Calculated properties

Formula	System	Theory	Remark	Surface reaction energy ΔE, each adsorbate in its own cell [eV]
reaction Ir(EtCp)(cod)* + O* → Ir(cyclo[CCH2CH2CHCHCH2CH2CH])(EtCp)* + OH* on Ir(100)	cod: 1,5-cyclooctadiene	optB88-vdW//rev-vdW-DF2	this method puts whole depositions too far uphill; an adsorbate's ring lies on the surface, and has nearly left its metal	-3.29
CH$_{3}$OH* → CH$_{3}$* + OH* elementary step on rhodium (111) with 1.3 acac ligands per square nanometre	1.57 nm² cell, acac: acetylacetonate	optB88-vdW//rev-vdW-DF2	not checked against measurements	0.03